DFT results

Compound  Space group  Case  Functional  Remark  Result  experimental value
Hf3C2  P63/mmc  -  PBE  -  crystal density 12.12 g/cm3; nearest-neighbor distance averaged over all atoms 2.247 Å; lattice constant a 3.284 Å; c 16.41 Å; average distance from the Hf site to the atoms in its nearest-neighbour shell 2.287 Å  -
O6 Re1 Sc1 Sr2  Fm$\bar{3}$m  (001) in-plane biaxial strain of +1.5%  PBEsol  -  crystal density 6.440 g/cm3; nearest-neighbor distance averaged over all atoms 2.128 Å; shortest O–X distance (X in the first shell) 1.921 Å; first-shell O bond distance (max.) 2.091 Å; ε$_⊥$ (normal to the (001) plane) -0.717 %  -
TiV2  Fd-3m  -  r2SCAN  -  crystal density 5.574 g/cm3; nearest-neighbor distance averaged over all atoms 2.652 Å; lattice constant a 7.093 Å; average Ti-site bond length (16 nearest neighbors) 2.973 Å  -
Mg4 O7 Te1  F$\bar{4}$3m  (001) in-plane biaxial strain of -3.6%  PBEsol  -  crystal density 3.608 g/cm3; nearest-neighbor distance averaged over all atoms 1.904 Å; shortest Te–X distance (X in the first shell) 1.956 Å; first-shell Te bond distance (max.) 1.973 Å; ε$_⊥$ (normal to the (001) plane) 4.894 %  -
ordered In$_{0.5}$Al$_{1.5}$O$_3$  Cm  -  PBE  -  crystal density 4.527 g/cm3; nearest-neighbor distance averaged over all atoms 1.854 Å; lattice constant a 12.12 Å; cell parameter along the b axis 3.029 Å; c 6.040 Å; lattice angle β of the conventional cell 105.1 degrees  -
In1 Na1 O4 Sn1  Pmc2$_1$  -  r2SCAN  -  crystal density 6.084 g/cm3; nearest-neighbor distance averaged over all atoms 2.107 Å; lattice constant a 3.197 Å; cell parameter along the b axis 5.523 Å; c 9.908 Å; average Na-site bond length (3 nearest neighbors) 2.262 Å  -
ordered Sn$_{0.125}$Ge$_{0.875}$  Amm2  -  r2SCAN  -  crystal density 5.054 g/cm3; nearest-neighbor distance averaged over all atoms 2.481 Å; lattice constant a 4.091 Å; cell parameter along the b axis 9.928 Å; c 10.15 Å; average Sn-site bond length (4 nearest neighbors) 2.605 Å  -
Ge1 Sc2 Se1 Te3  R3m  -  rev-vdW-DF2  -  crystal density 5.036 g/cm3; nearest-neighbor distance averaged over all atoms 2.749 Å; lattice constant a 3.873 Å; c 47.53 Å; average Sc-site bond length (6 nearest neighbors) 3.229 Å  -
2H-WTe$_2$  -  -  rev-vdW-DF2  doubtful  crystal density 9.540 g/cm3  WTe2 (Pmn21): density = 9.43 g/cm³
Ge1 Sc2 Se2 Te2  R3m  -  rVV10  -  crystal density 4.990 g/cm3; nearest-neighbor distance averaged over all atoms 2.780 Å; lattice constant a 3.987 Å; c 41.75 Å; average Sc-site bond length (6 nearest neighbors) 2.817 Å  -
As1 In1  P6$_3$/mmc  -  PBE  -  crystal density 6.524 g/cm3; nearest-neighbor distance averaged over all atoms 2.892 Å; lattice constant a 4.028 Å; c 6.873 Å; shortest In nearest-neighbor distance 2.892 Å  As1 In1 (cubic, F-43m): density = 5.67 g/cm³ (298 K)
Cd1 Mg1 Ni1 Y2  Cmmm  -  PBEsol  -  crystal density 5.522 g/cm3; nearest-neighbor distance averaged over all atoms 2.806 Å; lattice constant a 10.80 Å; cell parameter along the b axis 11.55 Å; c 3.599 Å; average Cd-site bond length (9 nearest neighbors) 3.112 Å  -